Simulation summary

Q: What does DFT-r2SCAN give for H interstitial migration in tantalum boride TaB2 (space group P6/mmm) (at the highest-energy saddle point for 3D diffusion, H coordinated by 2 B) (remark: the real crystal is probably full of vacancies, unlike this ideal one)?
A: The shortest hydrogen-boron distance is 1.29 Å, the distance from H to the nearest ideal B lattice site is 1.19 Å and the jump length of H is 1.40 Å.